Calculated properties

Q³ α-cristobalite SiO₂(101) surface (4.9 SiOH nm⁻²), band of the O-H stretch of hydrogen-bonded OH bonded to Hf and Si (one mode per cell) at the reacting site after the step Ge-O-H* + HfCl4 → Ge-O-HfCl3* + HCl (earlier: GeCl4 binds at O-H and loses Cl as HCl, then H2O replaces the grafted group's Cl with OH, releasing HCl (three times)), 1.6 nm² supercell by r2SCAN+rVV10 (remark: such values missed their lab check in r2SCAN+rVV10; the product may have lower forms; rough for a hydrogen-bonded group) → anharmonic vibrational frequency in the Morse approximation 3161 cm^-1
initially clean Ge(100)-p(2×2) with buckled dimers after adsorption of 3.1 S atoms per nm², surface unit cell of 1.28 nm² by r2SCAN+rVV10 (remark: a rebuilt layer, which a real surface needn't reach; this method missed its lab check on level shifts) → E_VBM − E_vac for the upper half of the slab -5.82 eV, local LUMO energy in the slab's upper half (vacuum level as zero) -5.47 eV
bare AlN (101̄0) substrate, F atom (bonded to Al of the surface; the lower in binding energy of 2 such; one of 2 alike) of reacted hexafluorobutadiene (split into 3 × F (on Al) and C4F3 (on Al and N)), adsorbate coverage of 1.08 per nm² by HSE06 ΔSCF on r2SCAN+rVV10 geometries (remark: not checked against measurements; other products may be lower) → core-level F 1s binding-energy shift (relative to F bonded to C in gaseous C4F6, a weighted mean over 6 such atoms) -5.61 eV
initially bare Ta(110), after adsorbing 4.3 O per nm², 0.92 nm² cell by r2SCAN+rVV10 (remark: from a provisional projection) → mean ICOHP of the intact Ta–Ta back bonds before modification, for surface Ta bonded to 1 O of the added atoms -2.38 eV, ICOHP_avg,after of retained Ta–Ta back bonds for surface Ta coordinated by 1 added O -2.23 eV